reaction Al(CH3CH(CH2)CH3)3* + Ni(tmeda)Cl2* → Al(CH3CH(CH2)CH3)3Cl* + Ni(tmeda)Cl* on Al-terminated NiAl(100), tmeda: tetramethylethylenediamine
functional: harmonic transition-state theory on r2SCAN+rVV10//rev-vdW-DF2
remark: the same calculation in rev-vdW-DF2 missed its lab check on barriers; only an estimate, as no saddle converged
log10 of the forward rate constant in site⁻¹ s⁻¹ at 200 °C and unit coverages: -3.9
log10 of the forward rate constant in site⁻¹ s⁻¹ at 300 °C and unit coverages: -0.7
log10 of the forward rate constant in site⁻¹ s⁻¹ at 400 °C and unit coverages: 1.6
log10 of the site-normalized backward rate constant in s⁻¹ at unit coverages, 300 °C: -0.3

reaction Ru(Me-amd)2(CO)2* + O* → Ru(CH3NC(CH3)NCH2)(Me-amd)(CO)2* + OH* on Ru(10-15) precovered with 5.9 O per nm², 1.69 nm² cell, Me-amd: N,N'-dimethylacetamidinate
functional: RPBE//rev-vdW-DF2
remark: the layer rearranges into a higher form than its reference, and a lower one may exist; the search may have missed a lower arrangement of the layer; it binds differently on the clean surface; the clean surface's cell may differ in width
change in transition-state energy from the clean surface, with both energies relative to the gas: 2.66 eV

bare TiN(100), one impact of a neutral 25 eV Cl atom, incident along the normal, aimed at a point 0.1 Å from the highest Ti atom, on a line that passes 0.10 Å from Ti 0.2 Å below the top and 0.10 Å from N 2.2 Å below the top, slab at 0 K, depths below the host's highest atom, negative above it
functional: r2SCAN molecular dynamics
remark: one trajectory, not a mean
projectile depth after 44.7 fs: -2.03 Å

gallium zinc oxide (amorphous, 2 Ga per 1 Zn), O atom (neighbours Ga at 1.81 Å (which has 4 O), Ga at 1.85 Å (4 O), Zn at 2.00 Å (4 O)), defect-free, melt-quenched sample 7, broadened by 1 eV, energy scale aligned to the experimental peak of ZnO
functional: LAK with a full core hole on r2SCAN geometries
remark: such values missed their lab check; a learned potential made the glass
O K-edge absorption onset at a cross section of 0.25 Mb: 532.49 eV
center of mass of the O K-edge XAS spectrum between 528 and 548 eV: 538.69 eV
O K-edge XANES peak energy (peak 1 of 3): 534.9 eV
O K-edge absorption peak energy (2nd of 3 peaks): 540.3 eV
energy of the 3rd of 3 peaks in the O K-edge XAS spectrum: 545.7 eV

hexagonal La2O3 [P-3m1], F on O's site next to Zr on La's site, charge +1, spin 1/2, on the O site with 6 La at a mean 2.73 Å, about C1 symmetry, nucleus: La with 7 O at 2.34 to 2.78 Å, 6.39 Å from the atom with the most spin
functional: DD-PBE0 on HSE06 geometries
remark: hardly checked against measurements for such a metal; the isotropic part lacks core polarization
isotropic part of the ¹³⁹La hyperfine tensor: 13.4 MHz
axial component T of the ¹³⁹La A-tensor (A∥ = a_iso + 2T): -0.23 MHz

amorphous In-Zn oxide (In:Zn = 2:1), Zn atom (bonded to 4 O; 2.26 Å from the defect) at interstitial H (charge -1; as H on metal; nearest metals Zn at 1.8 Å, In at 1.9 Å, Zn at 2.3 Å, Zn at 2.9 Å and In at 3.5 Å)
functional: r2SCAN meta-GGA
remark: such values missed their lab check; a learned potential made the glass; usually not the lowest form at this charge
QCC C_Q for Zn-67: 26.3 MHz
EFG asymmetry parameter η: 0.89

α-cristobalite SiO2(101) with 4.9 Cl per nm², etch step (*O)SiCl3 + HCl(g) → *OH + SiCl4(g) (HCl breaking the last Si-O back bond; once the site has reacted with 2 HCl), 1.63 nm² cell
functional: HSE06-D3(BJ)//r2SCAN+rVV10
E_LUMO − E_vac of the slab (after the step, any gaseous product desorbed): -1.56 eV

WO(OH)Cl2* + H* → WOCl2* + H2O* on W(110)
functional: harmonic transition-state theory on r2SCAN+rVV10//rev-vdW-DF2
remark: the same calculation in rev-vdW-DF2 missed its lab check on barriers; the path's real top is probably higher; only an estimate, as no saddle converged; further bonds break past the saddle
log10 of the forward rate constant in site⁻¹ s⁻¹ at 200 °C and unit coverages: -2.2
log10 of the forward rate constant in site⁻¹ s⁻¹ at 300 °C and unit coverages: 0.3
log10 of the forward rate constant in site⁻¹ s⁻¹ at 400 °C and unit coverages: 2.1
log10 of the site-normalized backward rate constant in s⁻¹ at unit coverages, 300 °C: 11.6

β-Si3N4, rhodium-for-silicon substitution (RhSi), charge -2, spin 3/2, about Cs symmetry, nucleus: Si with 4 N at 1.64 to 1.76 Å, 3.08 Å from the atom with the most spin, mean of 2 alike
functional: PBEsol on HSE06 geometries
spin-up minus spin-down electron count in the atom's Voronoi cell: 0.018 electrons

tetragonal (P4mm) BaTiO3(001) sandwiched between short-circuited Pt(001) electrodes, BaO-terminated, 17 cation planes thick, fcc Pt electrodes lattice-matched to the film, sharp monodomain model, top interface's terminal cations fully replaced by Sr, P pointing up, toward the top interface
functional: LDA on r2SCAN+rVV10 geometries
remark: not checked against measurements
Φn(top interface) − Φn(stoichiometric top interface): -0.45 eV

Al2SbAs [P-4m2], germanium-for-aluminum substitution (GeAl), ordered alloy, elemental reference states for all atomic chemical potentials
functional: r2SCAN+rVV10 with HSE06 band edges
remark: not checked against measurements
formation energy for EF in the middle of the band gap: 1.15 eV
lowest-formation-energy charge state at midgap: 1 e

amorphous InGaZnO_x (In/Ga/Zn molar ratio 3/1/2), In atom (bonded to 6 O; 3.83 Å from the defect) at an O vacancy holding one H (charge -1; as H on metal; the missing O was bonded to 1 In and 2 Zn; nearest metals Zn at 1.8 Å, In at 1.9 Å, Zn at 1.9 Å, In at 3.1 Å and Ga at 3.5 Å)
functional: LAK on r2SCAN geometries
remark: such values missed their lab check, which had only other elements; a learned potential made the glass; it may ionize in a larger cell; metals trap two of the electrons, and in HSE06 such forms are almost never as stable as charge +1
¹¹⁵In quadrupolar coupling constant C_Q: -201 MHz

(Zn, Si) co-doped layered hexagonal AlN with 16.7% Zn and 16.7% Si on the cation sites, layers held flat, in-plane lattice fixed to that of wurtzite (0001) at -1% biaxial strain, one Al32Zn8Si8N48 special quasirandom structure
functional: r2SCAN+rVV10
ECN of Al: 3.4
average bond length of Al: 1.803 Å
ECN of Zn: 3.2
average bond length of Zn: 1.896 Å
ECN of Si: 3.3
average bond length of Si: 1.693 Å

GaN, fluorine–calcium complex (F_i–Ca_Ga), charge -1, spin 1/2, about C1 symmetry, nucleus: N with 3 Ga at 1.89 to 2.04 Å and 1 Ca at 2.40 Å, with the most spin
functional: HSE06 hybrid DFT
¹⁴N Fermi contact hyperfine constant: 26.6 MHz
¹⁴N anisotropic hyperfine constant b (A∥ = a + 2b): 37.3 MHz
¹⁴N quadrupole coupling constant e²qQ/h: 4.33 MHz
EFG asymmetry parameter η: 0.22
spin-up minus spin-down electron count in the atom's Voronoi cell: 0.791 electrons
s-projected spin magnetization within the atom's PAW sphere: 0.020 electrons

Te vacancy filled by CH2 in a freestanding 2H-MoTe2 monolayer
functional: HSE06 hybrid DFT
remark: such values missed their lab check
(0/-) charge transition level above the VBM: 1.37 eV
(0/-) charge transition level below the CBM: 0.20 eV
ε(0/-1) vs. vacuum: -3.85 eV

surface reaction SiHCl3* → SiCl3* + H* over MnP-structured RhSi(011), Si-terminated, axes b < a < c, with a preadsorbed F density of 10.1 per nm², A = 1.58 nm²
functional: optB88-vdW//rev-vdW-DF2
remark: the same calculation in rev-vdW-DF2 missed its lab check on clean surfaces' barriers; the surface itself rearranges; the layer rearranges into a lower form than its reference; the layer has a lower arrangement that the search missed; counts from the reactant's rearranged layer; the top may be too high, as its layer is in a higher form than the reactant's; may include a further rebuilding of the surface
Ea from the adsorbed reactant: 0.81 eV

the gas-phase abstraction Ti(N(CH3)2)2Cl2 + Cl → Ti(CH3NCH2)(N(CH3)2)Cl2 + HCl
functional: ωB97X-D3(BJ)
R_C–H (reacting bond in reactant 1): 1.11 Å
Mayer bond order of the first reactant's reacting carbon–hydrogen bond: 0.95
q_Hirshfeld(Ti) in the first reactant: 0.45 e
Hirshfeld charge q(C) at the first reactant's reaction site: -0.05 e

amorphous InGaZnO4 capped with amorphous HfO2, O atom (bonded to 1 H at 0.97 Å, 1 Zn at 2.04 Å and 2 In at 2.12 to 2.32 Å; bonded to the added H; 5.4 Å into the amorphous InGaZnO4 from the interface) at interstitial H (charge +1; 5.8 Å into the amorphous InGaZnO4 from the interface) in a stack
functional: HSE06 ΔSCF
remark: atoms' shifts narrowly missed their lab check; one small model of the interface
EB(O 1s, with defect) − EB(O 1s, same atom without defect): 2.70 eV

the gas-phase ligand exchange SiHCl3 + In(CH3)3 → SiHCl2CH3 + In(CH3)2Cl
functional: transition-state theory with Eckart tunneling on CCSD(T)//ωB97X-D3(BJ)
remark: not checked against measurements; its basis overbinds saddles with such heavy atoms, so the barrier is probably too low
log10 of the high-pressure-limit rate constant (cm³ molecule⁻¹ s⁻¹) at 100 °C: -26.9
log10 of the high-pressure-limit rate constant (cm³ molecule⁻¹ s⁻¹) at 200 °C: -24.6
log10 of the high-pressure-limit rate constant (cm³ molecule⁻¹ s⁻¹) at 300 °C: -23.0
log10 of the high-pressure-limit rate constant (cm³ molecule⁻¹ s⁻¹) at 400 °C: -21.9

m-HfO2, niobium–magnesium complex (NbHf–MgHf), charge -2, spin 1/2, about C1 symmetry, nucleus: Nb with 7 O at 1.92 to 2.31 Å, part of the defect and with the most spin
functional: HSE06 hybrid DFT
remark: transition-metal guests' couplings missed their lab check; much of the isotropic part may be the PAW potential's error; the PAW potential put a test molecule's isotropic part far off; the orbital term is left out, and may be large
principal component of A(⁹³Nb) with the smallest absolute value: -28.4 MHz
principal component of A(⁹³Nb) with the second-largest absolute value: -347 MHz
⁹³Nb HFC principal value (largest in magnitude): -378 MHz
core-polarization contribution to the ⁹³Nb isotropic hyperfine coupling constant: -49.3 MHz

amorphous In-Ga-Zn oxide (In:Ga:Zn = 1:1:2), O atom (bonded to 2 In and 2 Zn at 1.99 to 2.32 Å), defect-free, quenched sample 7
functional: r2SCAN with semicore states
remark: such values missed their lab check; a learned potential made the glass
electric quadrupole coupling constant C_Q of the O-17 nucleus: 1.74 MHz

bare Co(0001), ordered monolayer of the carboxylic acid C13H10O2 (R-COOH → RCOO* + ½ H2, R = biphenyl-4-yl), 3.17 molecules per nm², 1 per cell
functional: rev-vdW-DF2
remark: this kind of calculation missed its lab check; such changes were mostly too negative
Φ_coated − Φ_uncoated: -1.32 eV

the reaction CoCp(CO)2* → CoCp(CO)* + CO* on Co/Si-terminated CoSi(100) precovered with 5.1 CH3 per nm², 1.56 nm² cell
functional: RPBE//rev-vdW-DF2
energy of the activated complex relative to the reactant in the gas phase: 1.42 eV
change in transition-state energy from the clean surface, with both energies relative to the gas: 1.68 eV

Mo vacancy near the interface of a-SiO2 on single-layer MoS2, 3.1 Å into the monolayer MoS2 from interface 2, at a site bonded to 6 S, Fermi level at the VBM of monolayer MoS2, against bcc Mo
functional: r2SCAN+rVV10
remark: one site in one model; includes a wider rearrangement of the stack; not converged with the cell's size; not checked against measurements
ΔHf (q = +1): 7.48 eV